Pu₃Al (No. 221) by r2SCAN meta-GGA -> C11 101 GPa, C12 39.4 GPa, C44 46.8 GPa
Ba₄SiSb₄ (No. 137) by r2SCAN+rVV10 -> average QTAIM atomic volume of Ba 31.0 Å^3, average QTAIM atomic volume of Si 19.5 Å^3, average QTAIM atomic volume of Sb 51.9 Å^3
K₈Bi₂Te (No. 71) by r2SCAN+rVV10 -> formation energy per atom -0.69 eV per atom
Nd₃Co₁₃B₂ (No. 191) by r2SCAN meta-GGA -> neodymium 5d density of states at the Fermi energy per eV per neodymium atom 0.42, cobalt 3d density of states at the Fermi energy per eV per cobalt atom 0.98, boron 2p density of states at the Fermi energy per eV per boron atom 0.24